First-principles data

crystal	space group	theory	remark	result
ScGa2Al3	C2/c	r²SCAN	-	unsigned quadrupole coupling constant (QCC) of Ga 18.3 MHz; highest zero-field quadrupole resonance frequency of the Ga nuclei 10.1 MHz
Ta5Al3C	P6_3/mcm	r²SCAN	-	N_5d(EF) of Ta in states/(eV·Ta atom) 0.45; N_3p(EF) of Al in states/(eV·Al atom) 0.066; N_2p(EF) of C in states/(eV·C atom) 0.13
NpVF6	Fm-3m	r2SCAN+U	-	magnetization 0.46 T
Pd5CuIn2	Pbam	r²SCAN	-	unsigned quadrupole coupling constant (QCC) of In 26.7 MHz; highest zero-field quadrupole resonance frequency of the In nuclei 4.41 MHz
Cr2MnC	Cmcm	r²SCAN	-	slope of ln(magnetic moment) vs. ln(volume) 3.16; hydrostatic bulk modulus 145 GPa
Ba2Zn3In2	C2/m	r²SCAN	metallic, and in good metals electrons carry most of the heat	ratio of bulk to shear moduli (K/G) 2.27; longitudinal speed of sound 3.17 km s⁻¹; vt 1.67 km s⁻¹; average sound speed v_avg 1.86 km s⁻¹; Debye characteristic temperature 179 K; minimum lattice thermal conductivity 0.38 W/(m·K)
Sr2GeO4	Ama2	r²SCAN	-	4s orbital population per Ge atom (occupied states) 0.5; centroid of the occupied Ge 4s PDOS (E_VBM = 0) -6.05 eV; 4p orbital population per Ge atom (occupied states) 1.0; centroid of the occupied Ge 4p PDOS (E_VBM = 0) -3.27 eV; 2p orbital population per O atom (occupied states) 5.2; centroid of the occupied O 2p PDOS (E_VBM = 0) -1.62 eV
Tb5Tl3	P6_3/mcm	r²SCAN	-	Fermi-level density of states g(EF) in the presence of SOC 1.07 per eV per atom
LiYbAs	Pnma	HSE	-	calculated bandgap energy 1.05 eV
KBeGaCl4	P2_1/m	r2SCAN+rVV10	-	b-axis hole effective mass 1.1 m₀; [101] hole mass 2.5 m₀; hole effective mass at 20° from [10−1] 19 m₀
BaSiTeO6	P-31c	HSE	-	calculated bandgap energy 5.33 eV
Ti2NiAl	P4/mmm	r²SCAN	-	plasma frequency ωp 3.67 eV; root-mean-square Fermi velocity 3.57 ×10⁵ m/s; resistivity–mean free path product (ρλ) 14.0 ×10⁻¹⁶ Ω m²; lowest Drude plasma frequency 2.80 eV; maximum plasma frequency 4.03 eV; ρλ along the most favorable axis 11.1 ×10⁻¹⁶ Ω m²
olivine-type Tm2ZnS4	-	r²SCAN	-	electron effective mass for density of states calculations 1.2 m₀; Nc at 300 K 3.2e+19 cm^-3; gap to the next-higher conduction band 0.00 eV; effective mass (holes) 0.80 m₀; DOS effective mass m*_DOS (holes) 0.87 m₀; Nv at 300 K 2e+19 cm^-3
Sb2OTe2	C2/m	r2SCAN + SOC	-	r2SCAN-calculated gap including spin-orbit effects 0.18 eV
Hf6NiIr5	Immm	r²SCAN	-	imaginary dielectric function ε2 (interband only) at 0.5 eV 83; imaginary dielectric function ε2 (interband only) at 0.75 eV 74; imaginary dielectric function ε2 (interband only) at 1 eV 43; imaginary dielectric function ε2 (interband only) at 1.25 eV 22; imaginary dielectric function ε2 (interband only) at 1.5 eV 14; imaginary dielectric function ε2 (interband only) at 2 eV 11
SbAsF8	P2_1/m	r2SCAN+rVV10	-	m* of holes at 15° from the normal to (001) 1.7 m₀; b-axis hole effective mass 6.2 m₀; hole effective mass at 15 degrees from the crystallographic a direction 7.0 m₀
Ti6Co2Rh	Immm	r²SCAN	-	E_form -0.31 eV/atom
Y2MgZn3Ga4	P-4m2	r²SCAN	-	CIELAB lightness L* 81; CIELAB a* 1; b* value 3; C* value in CIELAB color space 3
CdGaAlTeS3	P1	r2SCAN+rVV10	-	volume per atom 24.9 A^3/atom
PbSnBr4	P2/m	r2SCAN shifted to the HSE06 gap + SOC	-	refractive index na at 589 nm 2.38; real part of the refractive index for E ∥ b at 589 nm 2.49; real part of the refractive index for E ∥ c at 589 nm 2.49
Ga2MoO6	P4_2/mnm	r2SCAN + SOC	-	spin-splitting energy ΔE (VB) 0.00 meV; coefficient α of the SOC-induced valence-band spin splitting 0.00 eV Å; conduction-band spin splitting Δc 0.00 meV; linear spin-splitting coefficient of the conduction band 0.00 eV Å
K3NaCd2F9	P-3m1	HSE	-	calculated bandgap energy 0.00 eV
Cs2Bi2USe6	C2/m	r2SCAN+rVV10	-	magnetization M 0.00 μB per atom
KCe(NH2)4	C2/c	r²SCAN	-	average electron effective mass 0.56 m₀
C15H16N2S	P-1	r2SCAN+rVV10	-	energy separation between the two highest valence bands 0.00 eV
PdPtCu4	F-43m	r²SCAN	-	R at λ = 450 nm 64 %; R at λ = 550 nm 61 %; R at λ = 633 nm 67 %; R at λ = 650 nm 66 %
Sr9Sn3N2	P-3m1	r²SCAN	-	EFG tensor eigenvalue Vzz for N 0.16 ×10²¹ V/m²; quadrupole asymmetry parameter for nitrogen 0.00; unsigned quadrupole coupling constant (QCC) of N 0.080 MHz; highest zero-field quadrupole resonance frequency of the N nuclei 0.060 MHz
NiIr2	Immm	r²SCAN	-	C11 580 GPa; C12 235 GPa; C13 176 GPa; C22 476 GPa; C23 248 GPa; C33 605 GPa
Sc2IrGa3	P6_3/mmc	r²SCAN	-	absorption cross section per particle volume (C_abs/V) for a small sphere immersed in water, 400 to 700 nm 12 μm²/μm³; absorption cross section per particle volume (C_abs/V) for a small sphere immersed in water, 700 to 1350 nm 3.7 μm²/μm³
MnNi9Cu2	P4/mmm	r²SCAN	-	3d orbital population per Mn atom (occupied states) 5.7; occupied Mn 3d band centre relative to EF -2.62 eV; 3d orbital population per Ni atom (occupied states) 8.8; occupied Ni 3d band centre relative to EF -2.03 eV; 3d orbital population per Cu atom (occupied states) 9.7; occupied Cu 3d band centre relative to EF -3.11 eV
CaLa2Pt4Ge3	P-4m2	r²SCAN	-	average interband ε₂ between 800 and 2500 nm 31
BaFeRuP2	I-4m2	r²SCAN	-	slope of ln(magnetic moment) vs. ln(volume) 1.98; hydrostatic bulk modulus 78.3 GPa